Simulation summary

As(i) in zinc-blende GaAs (No. 216) (charge -1, atom: As with 2 Ga at 2.34 to 2.38 Å and 1 As at 2.37 Å, part of the defect) was studied in HSE06 ΔSCF on r2SCAN geometries (remark: such values missed their lab check; one k-point can split like atoms by about 0.3 eV), where its core-level As 3d binding-energy shift (relative to the perfect crystal) equals -1.22 eV.